Si3CGe2 in Imm2, No. 44, (100) facet, 3.6 Å thin film / PBE / IP: 4.90 eV